{"compound": "Ru2PtNi", "space_group": "P4mm", "system": "(001) plane strained biaxially by -1.2%", "method": "PBE", "strain component in the direction normal to (001) [%]": 1.254}